Simulation summary

GW (G0W0 from LDA) run on CaCl2 (space group P42/mnm) finished: calculated direct band gap = 8.136 eV [expt.: CaCl2 (Pnnm): band gap = 10.5 eV (single crystal, XPS and quantum yield)]